Calculated properties

## Pt₅In₂Al (space group Pbam, No. 55)
r²SCAN results
formation energy per atom: -0.65 eV per atom

## CdP2 (space group Pna21)
r2SCAN+rVV10 results
formation energy per atom: -0.18 eV per atom

## Mn₂ZnN (space group Cmcm, No. 63)
r²SCAN results
formation energy per atom: -0.39 eV per atom

## Sn₅S₆ (space group C2/m, No. 12)
r²SCAN results
formation energy per atom: -0.42 eV per atom

## Mg₄Pt₂Ag (space group Immm, No. 71), no spin
r²SCAN results
formation energy per atom: -0.60 eV per atom

## Ta2MoRe (space group Fm-3m)
r²SCAN results
formation energy per atom: -0.39 eV per atom

## HgCdTeS (space group R3m, No. 160)
r2SCAN+rVV10 results
formation energy per atom: -0.39 eV per atom

## SrMg2Sb2 (space group P-3m1)
r2SCAN+rVV10 results
formation energy per atom: -0.93 eV per atom

## SrAl₂Se₄ (space group Fddd, No. 70)
r²SCAN results
formation energy per atom: -1.48 eV per atom

## C36 TiCo₂
r²SCAN results
formation energy per atom: -0.22 eV per atom

## Ni3Cu (space group Pm-3m)
r²SCAN results
formation energy per atom: 0.05 eV per atom

## rock-salt BaS (space group Fm-3m)
r2SCAN+rVV10 results
formation energy per atom: -2.45 eV per atom
experiment: formation enthalpy -110 kcal/mol (298 K)

## CrO(PO₄) (space group Pnma, No. 62)
r2SCAN+U+rVV10 results
formation energy per atom: -2.06 eV per atom

## Sr₂GeS₄ (space group P2₁/m, No. 11)
r²SCAN results
formation energy per atom: -1.64 eV per atom

## Li4V3OF11 (space group P1)
r2SCAN+U results
formation energy per atom: -3.12 eV per atom

## Li₂BaGa₂Ge₂ (space group R3̄m, No. 166)
r²SCAN results
formation energy per atom: -0.52 eV per atom

## Na2CoGaO4 (space group R-3m)
HSE results
formation energy per atom: -1.69 eV per atom

## Sc₄FeAl₃ (space group P4/mmm, No. 123)
r²SCAN results
formation energy per atom: -0.36 eV per atom

## Li₂(BF₄)F (space group I4₁/amd, No. 141)
r2SCAN+rVV10 results
formation energy per atom: -3.17 eV per atom

## vanadium dihydride (space group I4/mmm, No. 139)
r²SCAN results
formation energy per atom: -0.28 eV per atom

## MgRuO₄ (space group Cmcm, No. 63)
r²SCAN results
formation energy per atom: -1.53 eV per atom

## SnP2Se6 (space group R3)
r²SCAN results
formation energy per atom: -0.24 eV per atom

## CuGaGeS₄ (space group I4̄, No. 82)
r2SCAN+rVV10 results
formation energy per atom: -0.58 eV per atom

## ScInS₃ (space group Fddd, No. 70)
r2SCANh results
formation energy per atom: -1.46 eV per atom